Within PBEsol, cubic ReO$_3$ (space group #221) is found to have an electronic density of states near the Fermi level (within about 0.4 eV) of 0.214 states/eV per atom.

The neutral Mg vacancy (next to 6 Mg and 6 Sc) in Mg$_5$Sc$_4$ (space group #139) (simulation box of 27 atoms) was studied in BEEF-vdW (remark: doubtful: the average over energy may be far from the value at the Fermi level itself, and can even change the other way), where its electronic density of states near the Fermi level (within about 0.4 eV) equals 1.076 states/eV per atom.

Zr$_2$Ge (space group #140) was studied in HSE06, where its electronic density of states near the Fermi level (within about 0.4 eV) equals 0.376 states/eV per atom.

Within HSE06, a neutral H interstitial in Nb3C2 (space group R-3c) (40-atom cell) is found to have an electronic density of states near the Fermi level (within about 0.4 eV) of 0.362 states/eV per atom.

Hf-site Zr in Hf$_3$N (space group #167) (site fraction 1/24) was studied in LDA, where its electronic density of states near the Fermi level (within about 0.4 eV) equals 0.681 states/eV per atom.

Within vdW-DF2, Ba2YPdO6 (space group Fm-3m) (remark: doubtful: the average over energy may be far from the value at the Fermi level itself, and can even change the other way) is found to have an electronic density of states near the Fermi level (within about 0.4 eV) of 0.802 states/eV per atom.

Within PBEsol, Zr-site Sc (site 3 of 3) in HfZr$_5$In$_6$ (space group #71) (site fraction 1/15) is found to have an electronic density of states near the Fermi level (within about 0.4 eV) of 0.689 states/eV per atom.

A neutral Pt-on-Mg antisite defect in Mg$_3$Y$_3$IrPt$_2$ (space group #157) (simulation box of 27 atoms) was studied in r2SCAN, where its electronic density of states near the Fermi level (within about 0.4 eV) equals 0.584 states/eV per atom.

Within LDA, NbReS$_4$ (space group #2) is found to have an electronic density of states near the Fermi level (within about 0.4 eV) of 0.378 states/eV per atom.

A neutral La vacancy in LaNi4Cu (space group P-6m2) (36-atom cell) was studied in PBEsol, where its electronic density of states near the Fermi level (within about 0.4 eV) equals 1.102 states/eV per atom, its spin polarization P close to the Fermi level equals -24.58 %, its net spin magnetisation per cell equals 5.575 μB and its max. atomic spin moment m$_s$ equals 0.322 μB.

Ag$_6$InGa$_8$ (space group #148) was studied in r2SCAN (remark: doubtful), where its electronic density of states near the Fermi level (within about 0.4 eV) equals 0.263 states/eV per atom.

Within r2SCAN+D3(BJ)+SOC, Au-site Cu in ZrAu$_2$Ga (space group #225) (site fraction 1/16) is found to have an electronic density of states near the Fermi level (within about 0.4 eV) of 0.315 states/eV per atom.